At the HISS level, the (010) surface plane of CdPb₃SeTe₃ [No. 38] (film 17.6 angstroms in thickness) shows a conduction band minimum below the vacuum level of 3.69 eV. At the HSE12s level, the (010) surface of MgVO3 [Cmcm] (15.2 Å film) shows a conduction band minimum below the vacuum level of 3.07 eV. At the PBEsol level, the (010) surface plane of Hg₂SeTe₂Zn [No. 8] (film 8.8 angstroms in thickness) shows a conduction band minimum below the vacuum level of 4.27 eV. At the LDA level, a two-dimensional crystal of F₈MgO₂V₂ [No. 12] (3-layer slab) shows a conduction band minimum below the vacuum level of 6.59 eV. According to HISS, the (100) surface of InAlSe2 [C2/c] (12.0 Å film) has a conduction band minimum below the vacuum level of 5.15 eV. At the PBEsol level, the (100) surface plane of MnO₄Ti [No. 119] (film 3.7 angstroms in thickness) shows a conduction band minimum below the vacuum level of 5.59 eV. At the HSE06 level, Sb substituting for S (site 1 of 2) in a sheet of ZrS2Br2 (25% Sb) (remark: doubtful) shows a conduction band minimum below the vacuum level of 4.99 eV. According to TASK, the (100) surface plane of CdSeTe₂Zn₂ [No. 119] (film 4.3 angstroms in thickness) has a conduction band minimum below the vacuum level of 2.52 eV. At the PBEsol level, a (112̄0) thin film of BiFrZn (approximately 9 Å thick, with P on the outermost Bi sites) shows a conduction band minimum below the vacuum level of 2.39 eV. According to r2SCAN, a neutral bismuth-site vacancy (next to 3 I, 2 S and 1 Te) in a sheet of Bi₂I₂STe (36-atom supercell) (remark: doubtful) has a conduction band minimum below the vacuum level of 5.15 eV. According to HSE06, the (001) surface plane of SC16 AsGa [No. 205] (film 10.4 angstroms in thickness) has a conduction band minimum below the vacuum level of 3.91 eV. In experiments on AsGa (F-43m), the electron affinity is 4.07 eV (300 K). At the HSE06 level, the (11-20) surface of Ge3Si6C [R3m] (7.5 Å film) (remark: doubtful) shows a conduction band minimum below the vacuum level of 4.93 eV. At the r2SCAN+D3(BJ) level, the (110) surface plane of BiGaPd₂Ti₂ [No. 122] (film 8.6 angstroms in thickness) shows a conduction band minimum below the vacuum level of 4.05 eV. According to HSE06, a (100) thin film of FeO₆Sb₂ (approximately 9 Å thick, with S on the outermost O sites) has a conduction band minimum below the vacuum level of 5.28 eV. At the HSE12 level, the (112̄0) surface plane of AgC₂GaV₄ [No. 187] (film 5.8 angstroms in thickness) (remark: doubtful) shows a conduction band minimum below the vacuum level of 3.60 eV. At the PBEsol level, the (110) surface plane of OSeZn₂ [No. 122] (film 3.6 angstroms in thickness) shows a conduction band minimum below the vacuum level of 3.60 eV.